{"formula": "CoBi₂O₆", "sg": "P-31m", "case": "+1.6% uniaxial deformation along [0001]", "xc": "r²SCAN", "density [g/cm³]": 8.342}
{"formula": "orthorhombic MgSiN₂", "sg": "Pna2₁", "xc": "optB88-vdW", "volume [Å³ per atom]": 11}
{"formula": "Ti₂TaNbC₄", "sg": "Pmm2", "xc": "GGA-PBEsol", "resistivity at 300 K [μΩ cm]": 16}
{"formula": "cubic Laves phase NaPt₂", "xc": "HISS", "remark": "doubtful", "density of states within about 0.2 eV of the Fermi level [states/eV per atom]": 0.255}